Task: estimate the r2SCAN meta-GGA result for RuGe2 in C2/m.
Answer: bulk over shear modulus 1.54, longitudinal sound speed 5.81 km/s, transverse sound speed 3.42 km/s, mean sound speed 3.79 km/s, Debye temperature 452 K and minimum lattice thermal conductivity 1.1 W/(m K)

Q: What does r2SCAN meta-GGA give for Cu2MgSn3S8 in R-3m?
A: The bulk over shear modulus is 1.94, the longitudinal sound speed is 5.22 km/s, the transverse sound speed is 2.89 km/s, the mean sound speed is 3.22 km/s, the Debye temperature is 351 K and the minimum lattice thermal conductivity is 0.82 W/(m K).